Calculated properties

In$_3$GaSe$_4$ [P1], neutral Se vacancy (site 2 of 8), 32-atom cell, chemical potentials of the pure elements
functional: HSE06+D3(BJ)
remark: doubtful: it includes the strain energy of another functional's geometry
E$_{form}$: 2.8 eV

chromium monosilicide(110) surface [P4/nmm], 10.6 Å thick layer
functional: SCAN+rVV10
density of electronic states g(E) within roughly 0.2 eV on either side of the Fermi level: 0.548 states/eV per atom

Ba$_4$SbTe$_2$Cl(100) surface [I4/mmm], 6.9 Å thick layer
functional: r²SCAN
theoretical bandgap energy: 1.2 eV

Zr$_2$N$_2$Te [P$\bar{3}$m1]
functional: r²SCAN
density of electronic states g(E) within roughly 0.4 eV on either side of the Fermi level: 0.106 states/eV per atom

La$_2$GeI$_2$ [P$\bar{3}$m1]
functional: PBEsol+D3
remark: doubtful: the gap is so narrow that the bands may be inverted
hole conductivity effective mass (directional harmonic mean): 0.780 m_0

Ca$_3$IrAl$_3$Si$_2$(10$\bar{1}$0) surface [P$\bar{6}$2m], 5.9 Å thick layer
functional: rVV10
specific surface energy: 1.2 J/m^2

Ca$_4$Rh$_4$SnSi$_2$GeN$_4$ [Pm]
functional: r2SCAN+D3(BJ)
density of electronic states g(E) within roughly 0.4 eV on either side of the Fermi level: 0.207 states/eV per atom
mixing enthalpy with respect to P21/m Ca$_2$Rh$_2$SiGeN$_2$ and P21/m Ca$_2$Rh$_2$SnSiN$_2$: 2.164 meV/atom

Sr$_3$CaO$_4$ [Pm$\bar{3}$m], S dopant on an O site (next to 6 Sr), site fraction 1/16
functional: N12
remark: doubtful: it includes the strain energy of another functional's geometry
ΔE$_{sub}$: 3.1 eV

Cu$_4$Zn$_2$SiGeS$_8$ [C2]
functional: PBEsol
electron effective mass: 0.20 m_0

Fe2Co2Ge [R-3m]
functional: PBEsol
density of electronic states g(E) within roughly 0.2 eV on either side of the Fermi level: 0.697 states/eV per atom
spin polarization near the Fermi level: -35.72 %
arithmetic mean of the Voigt and Reuss shear moduli: 90.69 GPa
VRH Young's modulus: 237.5 GPa
second-order elastic constant C$_{11}$: 378.2 GPa
second-order elastic constant C$_{12}$: 147.7 GPa

BSi$_2$As [I$\bar{4}$2d]
functional: LAK
hole conductivity effective mass (directional harmonic mean): 0.261 m_0

palladium(II) selenite, two-dimensional (2D) nanosheet
functional: r²SCAN
lattice parameter a: 6.584 angstrom
b: 7.146 angstrom
thickness d from the bottommost to the topmost atom: 4.380 angstrom

MgHf5Ir6 [Immm], (001) surface, 13.0 Å film
functional: PBEsol
specific surface energy: 2.2 J/m^2

Ga$_2$Te$_3$Se$_2$ [C2/m]
functional: r2SCAN+D3(BJ)
avg. NN distance (Se): 2.366 angstrom
avg. NN distance (Te): 2.721 angstrom

Ta8B3P [P422]
functional: PBEsol
density of electronic states g(E) within roughly 0.4 eV on either side of the Fermi level: 0.429 states/eV per atom
mixing enthalpy with respect to I4/mcm Ta$_2$B and I4/mcm Ta$_2$P: -35.69 meV/atom

WRu$_4$Al$_3$ [I4/mmm], Cd dopant on an Al site (site 1 of 2), site fraction 1/12
functional: HSE06
density of electronic states g(E) within roughly 0.4 eV on either side of the Fermi level: 0.258 states/eV per atom

AgCu$_2$PS$_4$ [Pmn2$_1$], Au dopant on a P site, site fraction 1/4
functional: r²SCAN
lattice parameter a: 7.587 angstrom
b: 6.291 angstrom
c lattice constant: 6.309 angstrom
⟨d$_{NN}$⟩ (dopant site, 4-fold coordination): 2.373 angstrom
volumetric strain based on volume per atom: 1.944 %

trimagnesium dibismuthide, (0001) surface slab, ~14 Å thick, outermost Bi replaced by As
functional: HSE06
theoretical smallest direct gap: 0.765 eV

CaYSeS [R3m], neutral Ca-on-Y antisite, 28-atom cell, chemical potentials of the pure elements
functional: LDA
remark: doubtful: it includes the strain energy of another functional's geometry
E$_{form}$: -0.3 eV

In$_6$TeSeF$_{14}$ [Cm]
functional: LDA
remark: doubtful
hole conductivity effective mass (directional harmonic mean): 3.006 m_0

CsRbAg$_2$ZrTe$_4$ [P2], Bi dopant on a Te site (site 1 of 2), site fraction 1/16
functional: mTASK
total spin magnetic moment of the cell: 0.990 Bohr magnetons
largest on-site spin moment: 0.364 Bohr magnetons

CaZrGe$_2$O$_7$ [C2]
functional: rigid-ion Morse (force field)
highest Γ-point phonon frequency of the simulation cell: 976.0 cm^-1

RuFe$_2$Al$_3$ [P4/mmm], neutral Fe-on-Ru antisite, 24-atom supercell
functional: PBEsol+DMFT
largest persistent d-electron local moment in the paramagnet: 1.465 Bohr magnetons
highest instantaneous on-site magnetic moment of the d electrons: 2.106 Bohr magnetons

Sc$_3$HfCu$_2$ [P4/mmm]
functional: vdW-DF3-opt1
remark: doubtful: it includes the strain energy of another functional's geometry
ΔE$_f$: -0.2 eV per atom